Computed values

Ir5Al4Ge [P4/mmm] (-1% uniaxial strain along [110]) was studied in PBEsol (remark: doubtful: the k-mesh, or the interpolation on it, may be too coarse), where its length of lattice vector c equals 15.99 angstrom and its average Poisson strain equals 0.420 %. tetragonal Ru2YbP2 [I4/mmm, no. 139] was studied in r2SCAN (remark: doubtful), where its length of lattice vector c equals 9.582 angstrom. rhombohedral ZnLuPO [R-3m, no. 166] (-1.6% axial strain in the [1-100] direction) was studied in r2SCAN, where its length of lattice vector c equals 29.95 angstrom, its mass per unit volume equals 7.639 g/cm3, its ⟨d_NN⟩ equals 2.266 angstrom, its d_min(P–first shell) equals 2.330 angstrom, its distance from P to its farthest first-shell neighbor equals 2.549 angstrom and its average Poisson strain equals 0.434 %. Within HSE06, hexagonal KIF2 [P6_3/mmc, no. 194] (remark: doubtful: two programs disagree under PBEsol) is found to have a length of lattice vector c of 12.61 angstrom. Within r2SCAN, rhombohedral InB4NAs4 [R3m, no. 160] ((10-10)-plane biaxial strain: -2.4%) is found to have a length of lattice vector c of 41.15 angstrom, a mass per unit volume of 5.742 g/cm3, a ⟨d_NN⟩ of 1.942 angstrom, a d_min(B–first shell) of 1.527 angstrom, a distance from B to its farthest first-shell neighbor of 2.083 angstrom and a strain perpendicular to the (10-10) plane of 0.937 %. rhombohedral HgCaI2 [R-3m, no. 166] ((11-20)-plane biaxial strain: +3%) was studied in r2SCAN, where its length of lattice vector c equals 30.94 angstrom, its mass per unit volume equals 4.504 g/cm3, its ⟨d_NN⟩ equals 3.420 angstrom, its d_min(Ca–first shell) equals 3.142 angstrom, its distance from Ca to its farthest first-shell neighbor equals 3.175 angstrom and its strain perpendicular to the (11-20) plane equals -0.972 %. Within HSE06, Ca4AsSbO [I4mm] (+1.6% biaxial strain in the (100) plane) is found to have a length of lattice vector c of 16.42 angstrom, a mass per unit volume of 3.540 g/cm3, a ⟨d_NN⟩ of 2.640 angstrom, a d_min(Sb–first shell) of 3.258 angstrom, a distance from Sb to its farthest first-shell neighbor of 3.350 angstrom and a strain perpendicular to the (100) plane of -0.751 %. tetragonal AuTiZr2 [P4/mmm, no. 123] ((100)-plane biaxial strain: -1.6%) was studied in r2SCAN, where its length of lattice vector c equals 7.952 angstrom, its mass per unit volume equals 8.994 g/cm3, its ⟨d_NN⟩ equals 2.982 angstrom, its d_min(Au–first shell) equals 2.978 angstrom, its distance from Au to its farthest first-shell neighbor equals 3.202 angstrom and its strain perpendicular to the (100) plane equals 1.627 %. In the lab, unstrained AlAgO2 (R-3m) shows a = 2.89, c = 18.27 Å. Within r2SCAN, delafossite AlAgO2 [R-3m, no. 166] ((10-10)-plane biaxial strain: +2.4%) is found to have a length of lattice vector c of 18.83 angstrom, a mass per unit volume of 6.069 g/cm3, a ⟨d_NN⟩ of 1.972 angstrom, a d_min(Ag–first shell) of 2.166 angstrom, a distance from Ag to its farthest first-shell neighbor of 2.166 angstrom and a strain perpendicular to the (10-10) plane of -1.125 %. Within r2SCAN, tetragonal B2PAs [P-4m2, no. 115] (-2.4% axial strain in the [100] direction) is found to have a length of lattice vector c of 4.686 angstrom, a mass per unit volume of 4.270 g/cm3, a ⟨d_NN⟩ of 1.982 angstrom, a d_min(B–first shell) of 1.958 angstrom, a distance from B to its farthest first-shell neighbor of 2.050 angstrom and an average Poisson strain of 0.275 %. In the lab, unstrained Hf2S (P63/mmc) shows a density of 11 g/cm³ (x-ray). In the lab, unstrained Hf2S (anti-2Ha-NbS2 type, P63/mmc) shows a = 3.37, c = 11.79 Å. Hf2S [P63/mmc] (+2.4% uniaxial strain along [11-20]) was studied in r2SCAN, where its length of lattice vector c equals 11.68 angstrom, its mass per unit volume equals 11.00 g/cm3, its ⟨d_NN⟩ equals 2.621 angstrom, its d_min(Hf–first shell) equals 2.621 angstrom, its distance from Hf to its farthest first-shell neighbor equals 2.637 angstrom and its average Poisson strain equals -0.663 %. Within r2SCAN+rVV10, rhombohedral SnSb2S2Te2 [R3m, no. 160] (+1.6% axial strain in the [1-100] direction) is found to have a length of lattice vector c of 39.69 angstrom, a mass per unit volume of 5.683 g/cm3, a ⟨d_NN⟩ of 2.826 angstrom, a d_min(Sn–first shell) of 2.919 angstrom, a distance from Sn to its farthest first-shell neighbor of 3.278 angstrom and an average Poisson strain of -0.508 %.